Simulation summary

Formula	System	Theory	B–C separation for the bond created by the reaction [Å]	Mayer bond order of the B–C bond formed in the reaction
encounter complex for gas-phase conversion of AlH(CH3)2 and BBr3 into AlH(CH3)Br and BBr2CH3 by ligand exchange	multiplicity = 1	ωB97X-D3(BJ)	3.68	0.00